Simulation summary

* gallium(III) arsenide (GaAs) [F-43m], substitutional S on the As site at the As-core 90° Shockley partial, Burgers vector 1/6⟨112⟩, line along ⟨110⟩, glide plane (111), core structure: glide set, with the double-period reconstruction, one defect per 16.0 Å of line: r²SCAN (remark: this method missed its lab check in Si; includes the potential of a charged line, which depends on the cell) defect–dislocation interaction energy at EF = Eg/2 above the VBM, attraction counted as positive, charge -1 at the core and +1 in bulk 0.79 eV, segregation energy to the dislocation for charge state +1, sign chosen so that positive means attraction 0.09 eV
* elemental silicon (Si) [Fd-3m], Cr on an interstitial site at the Shockley partial with a 90° angle between Burgers vector and dislocation line, Burgers vector 1/6⟨112⟩, line along ⟨110⟩, glide plane (111), core structure: glide set, with the single-period reconstruction, one defect per 15.4 Å of line: r²SCAN (remark: this method missed its lab check; the clean core has a lower form, which was corrected for) binding energy to the dislocation (positive = attractive) at a Fermi level 0.08 eV above the VBM 0.37 eV, binding energy to the dislocation (positive = attractive) at a Fermi level 0.59 eV above the VBM 0.55 eV